Simulation summary

Q: What does MACE-MPA-0 (machine-learned potential) give for Al2TaNbO8 in I-4m2?
A: The lowest zone-center optical phonon frequency (negative if imaginary) is 124.6 cm^-1.

Task: estimate the PET-OMat-S (machine-learned potential) result for PbSi₅C₆ in P3m1, no. 156.
Answer: lowest zone-center optical phonon frequency (negative if imaginary) 67.91 cm^-1

Task: estimate the r2SCAN result for ordered Ge₀.₅Si₀.₅O₂ in Cmmm, no. 65 (on the lattice of SnSiO4).
Answer: lowest zone-center optical phonon frequency (negative if imaginary) 150.3 cm^-1

Q: What does MACE-MPA-0+D3(BJ) (machine-learned potential) give for BaSrNb4O12 in P2/m?
A: The lowest zone-center optical phonon frequency (negative if imaginary) is -96.66 cm^-1.

Task: estimate the PET-OMat-S (machine-learned potential) result for ordered Ta₀.₅Nb₀.₅MoP₂ in Imm2, no. 44.
Answer: lowest zone-center optical phonon frequency (negative if imaginary) 155.9 cm^-1

Task: estimate the rigid-ion Morse (force field) result for MgCo₂O₃ in Cmc2₁, no. 36.
Answer: lowest zone-center optical phonon frequency (negative if imaginary) 78.30 cm^-1

Q: What does PBEsol give for ordered ZnS₀.₅Se₀.₅ in P3m1, no. 156 (+1% biaxial strain in the (0001) plane)?
A: The lowest zone-center optical phonon frequency (negative if imaginary) is 57.78 cm^-1 and the one-third of the trace of the high-frequency dielectric tensor is 6.619.

Q: What does rVV10 give for WMoS2Te2 in P-6m2?
A: The lowest zone-center optical phonon frequency (negative if imaginary) is 24.27 cm^-1.

Task: estimate the PET-OMat-S+D3(BJ) (machine-learned potential) result for TiSn3S3Se5 in Pm.
Answer: lowest zone-center optical phonon frequency (negative if imaginary) 27.71 cm^-1

Task: estimate the PBE+D3(BJ) result for HfCl4 in P2/c.
Answer: lowest zone-center optical phonon frequency (negative if imaginary) 38.82 cm^-1

Task: estimate the MACE-MPA-0 (machine-learned potential) result for SiNb₂N₃ in P3̄m1, no. 164.
Answer: lowest zone-center optical phonon frequency (negative if imaginary) 101.3 cm^-1

Q: What does PBEsol give for greenockite (CdS) (-2% uniaxial strain along [11-20])?
A: The lowest zone-center optical phonon frequency (negative if imaginary) is 39.93 cm^-1.